Computed values

Crystal  Space group  System  Theory  Remark  Result
RbCrSnSe4  No. 6  In_Sn, 1 of 4 replaced  r2SCAN  -  total spin magnetic moment of the cell 11.01 Bohr magnetons; maximum local spin moment 3.035 Bohr magnetons
LiLa2FeO6  No. 148  -  r2SCAN0  not the ground state  calculated maximum bandgap in the neighbourhood of the Fermi energy 3.443 eV; calculated ε(lowest unoccupied) − ε(highest occupied) 3.443 eV; maximum local spin moment 2.840 Bohr magnetons
InSn(110) surface  No. 141  thickness t = 8.6 Å  WC  doubtful: it includes the strain energy of another functional's geometry  surface formation energy 0.50 J/m2
Cd3SSe2  P63mc  neutral Cd interstitial, 48-atom cell  r2SCAN  doubtful  total spin magnetic moment of the cell 0.222 Bohr magnetons; maximum local spin moment 0.067 Bohr magnetons